Simulation summary

HSE06 on r2SCAN geometries predicts that an O atom (bonded to 3 Ga; 2.95 Å from the defect) at interstitial H (charge +1; as a hydroxyl; nearest metals Ga at 2.5 Å, Ga at 2.6 Å, Ga at 2.7 Å, Zn at 2.9 Å and Ga at 2.9 Å) in amorphous Ga-Zn mixed oxide with a molar Ga-to-Zn ratio of 2:1 (remark: such values missed their lab check; a learned potential made the glass; includes a lasting rearrangement of the glass) has a nuclear quadrupole coupling constant C_Q of ¹⁷O of 6.25 MHz.
r2SCAN with semicore states gives an O atom (bonded to 2 Ga and 1 Zn at 1.81 to 1.98 Å) in amorphous Ga-Zn mixed oxide with a molar Ga-to-Zn ratio of 5:1 (quenched sample no. 5, free of defects) (remark: such values missed their lab check; a learned potential made the glass) a nuclear quadrupole coupling constant C_Q of ¹⁷O of 6.08 MHz.
r2SCAN+rVV10 predicts that the etch step *Ta + *Cl → TaCl(g) (the Ta is an adatom, and takes Cl from the terrace) on Ta(110) bearing 0.8 terrace Cl per nm² (surface unit cell of 1.23 nm²) (remark: not checked against measurements; a higher saddle may lie on the way; the open-shell product is less sure) has an overall activation energy with desorption included, taken as the largest climb from any state to a later one of 7.18 eV.
r2SCAN+rVV10 gives the reaction Si-O + HCl → Si-Cl + H-O of one molecule with one Si-O bond in BPSG dielectric containing three boron and two phosphorus atoms per 14 silicon atoms (represented by Si28B6P4O75) (product state for one 1.62 Å Si–O bond chosen for a low-energy transition state, attacked Si bonded to 4 O, leaving O bonded to 2 Si with a bond angle of 137°) (remark: the glass is a bond-switching model) an internuclear distance r between the attacked silicon and the leaving oxygen of 3.18 Å, a r(Si_attacked–Cl_molecule) of 2.06 Å, a Cl(molecule)–H(transferred) distance of 2.21 Å and an interatomic distance between the departing O and the migrating H of 0.97 Å.
LAK on r2SCAN geometries gives Be-substituted InSb (F-43m, 3.12% Be occupancy on the In site, 4.5×10²⁰ cm⁻³) (non-SOC calculation, ordered array of charge-neutral dopants, undoped r2SCAN+rVV10 cell parameters) (remark: not checked against measurements) a Fermi-surface band velocity as a fraction of the undoped band's, corrected for folding by the dopant superlattice of 0.98, a spectral weight of the unfolded band at the Fermi surface of 98 %, a proportion of the band's wavefunction weight on Be sites at E = E_F of 0.4 % and a Fermi-surface band character from the original atom on the dopant site, before substitution of 0.7 %.
ωB97M-V/SMD//B3LYP-D4 gives the aqueous oxidation of the Si-Si bond of SiH2-SiH2 in the ring SiH2(SiH2)4 (a cluster model of amorphous silicon) by H2O2 (3 additional explicit water molecules, 1 M etchant, stepwise oxidation) (remark: this method missed its lab check) a contribution of the gas-phase electronic energy to Δ‡G at T = 25 °C of 62.9 kJ mol⁻¹, a ΔΔG‡_solv (continuum model, 25 °C) of 16.2 kJ mol⁻¹, a ΔZPE‡ at 25 °C of -1.4 kJ mol⁻¹, a thermal enthalpy component of the free energy barrier at 25 °C of -1.2 kJ mol⁻¹ and a -TΔS term in the Gibbs free energy barrier at 25 °C of 55.2 kJ mol⁻¹.
DFT (r2SCAN) gives Y diffusing by the vacancy mechanism in Ta2N in P-31m, no. 162 (substituting for Ta, as a complex with a vacant Ta site) (remark: this method missed its lab check) an activation energy for diffusion with a frozen-in vacancy concentration of 3.60 eV.
PBEsol with a finer k-mesh on r2SCAN+rVV10 geometries predicts that a Pca2_1 Hf0.5Zr0.5O2(001) ferroelectric capacitor with RuAl(110) top and bottom electrodes in short circuit (8 cation planes thick, ordered alloy, CsCl-type RuAl strained to fit the film, abrupt single-domain model, polarization counted from cubic fluorite, with 1/2 F added for each outermost cation at its top interface, at the top electrode) (remark: the same calculation in r2SCAN+rVV10 missed its lab check; includes any change in the interface's bonding) has an n-type Schottky barrier for P away from the electrode relative to P toward it of -0.55 eV.
r2SCAN on HSE06 geometries predicts that the C–C complex (C_O–C_O) in alpha-Al2O3 in R-3c, no. 167 (charge +1, spin 1/2, about C1 symmetry, nucleus: Al with 5 O at 1.84 to 2.02 Å and 1 C at 2.10 Å, 3.0 Å from the atom with the most spin) has a ²⁷Al nuclear quadrupole coupling constant (NQCC) of -3.37 MHz and a net spin within the atom's Voronoi cell of 0.068 electrons.
harmonic transition-state theory on r2SCAN+rVV10//rev-vdW-DF2 predicts that the reaction Rh(Me-amd)(CO)2* → Rh(Me-amd)(CO)* + CO* on Rh(111) precovered with 5.1 C2H5 per nm² (1.57 nm² cell, Me-amd: N,N'-dimethylacetamidinate) (remark: the same calculation in rev-vdW-DF2 missed its lab check on clean surfaces' barriers; any barrier to entering the layer is left out; the slab's lower magnetic state isn't used; may be too fast, as any rise to the separated fragments isn't counted) has a log₁₀ of the reaction probability per gas-surface collision at 300 °C, without blocking by the layer of 0.0.
harmonic transition-state theory on RPBE//rev-vdW-DF2 gives the reaction Sc(MeCp)3* → Sc(cyclo[C(CH2)CHCHCHCH])(MeCp)2* + H* on Al/Sc-terminated Al3Sc(111) precovered with 15.3 Al per nm² (2.03 nm² surface supercell) (remark: the surface itself rearranges; may be too fast, as any rise to the separated fragments isn't counted) a log10 k_f(200 °C) in s⁻¹ of 1.5, a log10 k_f(300 °C) in s⁻¹ of 3.5, a log10 k_f(400 °C) in s⁻¹ of 4.8 and a log10 of the reaction probability per incident gas molecule at 300 °C of -15.9.
r2SCAN+rVV10 predicts that the reaction Ga-O + NH3 → Ga-NH2 + H-O of one molecule with one Ga-O bond in InGaZnO4 with an amorphous structure (for cleavage of one 1.85 Å bond chosen for its low final-state energy, with attack on Ga bound to 5 O and the leaving O bridging 1 Ga and 2 In at 97° and 150° to the cleaved bond) (remark: a learned potential made the glass; other bonds change too; the attacked bond doesn't fully break; includes a lasting rearrangement of the glass) has a zero-point energy correction to the transition-state energy relative to the free gas and the empty glass of 0.00 eV and a ZPE correction to the reaction energy (from the gas-phase molecule and pristine glass) of 0.12 eV.
DFT (PBEsol) predicts that the band of the O-H stretch of weakly hydrogen-bonded OH bonded to three La (the lower in wavenumber of 2 such; one mode per cell) at the reacting site before the step O-H* + MoO2Cl2 → O-MoO2Cl* + HCl on hydroxylated hexagonal La2O3(0001) with 10.0 × 10¹⁴ OH per cm² (1.2 nm² supercell) (remark: one of several forms of this termination) has a mean bond length ⟨r⟩ of the stretching bonds of 0.983 Å.
rev-vdW-DF2 predicts that Ni(C2H5)Cl on Al-terminated Ni2Al3(10-11) has a shortest Ni-Al distance (adsorbate Ni, surface Al) of 2.34 Å, a shortest C-Al distance (adsorbate C, surface Al) of 2.08 Å, a shortest Cl-Al distance (adsorbate Cl, surface Al) of 2.33 Å, an intra-adsorbate Ni–C bond length of 2.30 Å, a longest C-H bond length in the adsorbate of 1.13 Å and a C-C bond length of the adsorbed species of 1.53 Å.
hybrid DFT (HSE06) predicts that C on the As site (C_As) in ordered In0.25Al0.75As in P-43m, no. 215 (ordered alloy) (remark: not checked against measurements) has a highest stable charge state of 0.00 e and a minimum stable charge state of -1 e.
r2SCAN + one-dimensional multiphonon theory with HSE06 coupling predicts that S on C's site next to a vacancy of C in 4H-SiC in P63mc (on the hexagonal site of C and the quasi-cubic site of C, net spin 1 μB at charge +3 and 0 μB at charge +2) (remark: the pair isn't bound at some charges; from an extrapolated curve; other routes probably dominate; such values missed their lab check badly, and real capture can be far faster) has a σ_n(T = 300 K) for direct multiphonon capture of an electron at a defect of charge +3 of 1.1e-24 cm².
hybrid DFT (HSE06) gives Mg on Al's site next to Sc on Al's site in wurtzite AlN in P63mc (charge 0, spin 1/2, about Cs symmetry, nucleus: N with 4 Al at 1.89 Å, 2.9 Å from the atom with the most spin, mean of 2 alike) a N_p↑ − N_p↓ in the atom's PAW sphere of 0.041 electrons.
hybrid DFT (HSE06) gives Y on Zr's site next to a vacancy of O in HfZrO4 in Pc (polar orthorhombic phase, Hf and Zr in alternate (001) planes, charge +2, spin 1/2, on the O site with 1 Hf and 2 Zr at a mean 2.11 Å, about C1 symmetry, nucleus: O with 2 Hf at 2.06 to 2.34 Å, 1 Zr at 2.18 Å and 1 O at 2.30 Å, 2.3 Å from the atom with the most spin) a smallest-magnitude principal value of the ¹⁷O hyperfine tensor of 14.1 MHz, an intermediate-magnitude principal value of the ¹⁷O hyperfine tensor of 15.3 MHz, a principal component of A(¹⁷O) with the largest absolute value of -169 MHz and a core spin-polarisation contribution to A_iso(¹⁷O) of 52.8 MHz.
r2SCAN ΔSCF on r2SCAN+rVV10 geometries gives a C atom (bonded to 2 H and 2 C; C-C 1.52 to 1.54 Å) of intact adsorbed (benzene)(1,3-cyclohexadiene)ruthenium on dried a-SiO2 with strained, exposed Si atoms and 1.4 free OH groups per nm² (adsorbate coverage of 0.69 per nm²) (remark: its lab check passed, but had no case like this; one small patch, and a learned potential made the glass; the surface is metastable, as it has a lower form) a C 1s binding energy (referenced to the vacuum level of the adsorbate-free surface, calibrated to one measured line) of 290.83 eV.
hybrid DFT (HSE06) predicts that an N vacancy near the interface of SiO2 on Si3N4 (model 2) (3-coordinated site (all Si) in amorphous Si3N4, 1.2 Å away from interface 2) (remark: one site in one model; the defect moves or rebonds away from this site; this method missed its lab check) has an effective correlation energy U_eff at charge state 0 of -1.55 eV.
optB88-vdW//rev-vdW-DF2 gives deposition of solid Mo from gaseous MoF6 and Al(CH3)3 by MoF6 + 2 Al(CH3)3 → Mo + 2 AlF3 + 3 C2H6, with all other species gaseous (remark: this method missed its lab check, putting depositions too far uphill) an electronic reaction energy ΔE_r of -7.76 eV, a ΔG_rxn (200 °C, each gas at 1 bar) of -8.32 eV, a ΔG_rxn (300 °C, each gas at 1 bar) of -8.48 eV and a ΔG_rxn (400 °C, each gas at 1 bar) of -8.62 eV.
CCSD(T)//ωB97X-D3(BJ) predicts that ZrF4 + HBr → ZrBrF3 + HF (gas-phase protonolysis) (remark: the same calculation in ωB97M-V missed its lab check on transition metals' reaction enthalpies) has a ΔH of reaction at 298 K of 21.3 kJ mol⁻¹.
r2SCAN on HSE06 geometries gives F on the O site (F_O) in ZrSiO4 in I41/amd, no. 141 (charge 0, spin 1/2, about Cs symmetry, nucleus: Zr with 7 O at 2.06 to 2.28 Å and 1 F at 2.28 Å, 3.91 Å from the atom with the most spin) (remark: not checked against measurements; this charge is never the stable one) a quadrupole interaction constant eQV_zz/h for zirconium-91 of -34.7 MHz.
rev-vdW-DF2 predicts that the reaction H2* + Br* → HBr* + H* on Si-terminated Mo5Si3(110) (remark: not checked against measurements) has an energy of reaction with all species adsorbed separately of 1.01 eV.
harmonic transition-state theory on r2SCAN+rVV10//rev-vdW-DF2 gives the reaction SiCl3I* → SiCl2I* + Cl* on Ni/Si-terminated NiSi(010) (axes b < a < c) (remark: the same calculation in rev-vdW-DF2 missed its lab check on barriers; only an estimate, as no saddle converged) a log10 k_f(200 °C) in s⁻¹ of 10.3, a log10 k_f(300 °C) in s⁻¹ of 10.7, a log10 k_f(400 °C) in s⁻¹ of 10.9, a log10 of the reverse rate coefficient in s⁻¹ per surface site at 300 °C, for unit coverages of the reacting species of -2.9 and a log10 of the reaction probability per incident gas molecule at 300 °C of -0.6.
r2SCAN on r2SCAN+rVV10 geometries predicts that HfS2 (P-3m1) with Ta on 11.1% of the Hf sites (1.7×10²¹ cm⁻³) (bulk layered crystal, periodic array of neutral dopants, at the undoped r2SCAN+rVV10 lattice, no spin-orbit coupling) (remark: the same calculation in HSE06 missed its lab check) has a c-axis electron conductivity mass of the pristine host under equivalent rigid-band n-type doping of 7.52 mₑ and a free-carrier optical mass for light polarized perpendicular to c (rigid-band host, equal electron concentration) of 0.497 mₑ.
rev-vdW-DF2 gives the elementary step SiH3OCH3(ad) → CH3O(ad) + SiH3(ad) on HfSi(210) terminated by Si atoms (axis order b < c < a) (remark: this method missed its lab check) a forward barrier E_a,fwd, referenced to the adsorbed reactant of 0.24 eV and a TS energy vs. gas-phase reactant of -1.43 eV.
DD-r2SCAN predicts that F on O's site next to Hf on Y's site in cubic Y2O3 in Ia-3 (in its lowest form at each charge) (remark: not checked against measurements) has a relaxation volume in charge state 0 of -2.7 Å^3, a lower bound over defect orientations of the formation energy change per unit tensile biaxial strain in the (001) plane, defect charge 0 of 3 meV/%, a maximum dE_f/dε over defect orientations for biaxial tensile strain in the (001) plane, charge state 0 of 40 meV/%, a lowest slope of formation energy vs. tensile strain among defect orientations, uniaxial stress along [110], charge 0 of -2 meV/% and a rate of change of the formation energy with uniaxial-stress tensile strain along [110], q = 0, highest value over orientations of 34 meV/%.
RPBE on r2SCAN geometries gives Cr diffusing by the vacancy mechanism in Ta2C in P-3m1, no. 164 (substituting for Ta, as a complex with a vacant Ta site) (remark: the same calculation in r2SCAN missed its lab check) an activation energy for diffusion with a frozen-in vacancy concentration of 2.77 eV.
DD-PBE0 on HSE06 geometries gives the Ti–Hf complex (Ti_Zr–Hf_Zr) in monoclinic ZrO2 (charge -2, spin 1, about C1 symmetry, nucleus: Zr with 7 O at 1.98 to 2.32 Å, 3.93 Å from the atom with the most spin) (remark: hardly checked against measurements for such a metal; the isotropic part is numerically unsure by about 3 MHz; the isotropic part lacks core polarization) a ⁹¹Zr isotropic hyperfine coupling constant of 1.46 MHz.
r2SCAN ΔSCF on r2SCAN+rVV10 geometries predicts that a Zn atom (in C2H5Zn; bonded to C, and to 3 S of the surface) of the adsorbed product of the step S-H* + ZnEt2 → S-ZnEt* + C2H6 on zinc-blende ZnS(110), with one H2S for each top Zn, a third of them split into SH and H (coverage 0.82 per nm²) (remark: not checked against measurements; the surface is metastable, as it has a lower form; the product may have lower forms) has a Zn 2p3/2 core-level shift vs. Zn bonded to 2 C in gas-phase diethylzinc of -2.51 eV, an initial-state part of the Zn 2p3/2 shift (relative to Zn bonded to 2 C in gaseous ZnEt2) of -0.78 eV and a final-state (screening) part of the Zn 2p3/2 shift (relative to Zn bonded to 2 C in gaseous ZnEt2) of -1.73 eV.
DFT (r2SCAN) predicts that V_O + H near the Al2O3/GaN(0001) interface (Al2O3/GaN interface #2 (N-polar, (000-1)), 1.1 Å on the amorphous Al2O3 side) (remark: one site in one model; one charge is only metastable; the passivant doesn't stay bonded at the defect; includes a wider rearrangement of the stack; its depth differs with its charge; the same calculation in HSE06 missed its lab check) has a +2/+1 CTL relative to the GaN VBM of -0.06 eV, a +1/0 CTL relative to the GaN VBM of 3.00 eV, a +1/-1 CTL relative to the GaN VBM of 2.81 eV and a 0/-1 CTL relative to the GaN VBM of 2.63 eV.